{"formula": "AlHF2(ads) → AlF2(ads) + H(ads) on Al-terminated NiAl(100)", "xc": "harmonic transition-state theory on r2SCAN+rVV10//rev-vdW-DF2", "remark": "the same calculation in rev-vdW-DF2 missed its lab check on barriers", "log10 k_fwd (s⁻¹) at 200 °C": 7.8, "log10 k_fwd (s⁻¹) at 300 °C": 8.7, "log10 k_fwd (s⁻¹) at 400 °C": 9.4, "300 °C reverse rate constant per site at unit coverages, log10(k/s⁻¹)": 8.8, "log10 of the probability of reaction per surface impingement from the gas at 300 °C": 0.0}